First-principles data

DFT-r2SCAN gives NbNi4B2 in #65 a volume magnetization μ_0M of 0.11 T and a spin polarisation P(E_F) of -23 %.

r²SCAN+U gives Rb3Na2NpF9 in #164 a volume magnetization μ_0M of 0.13 T.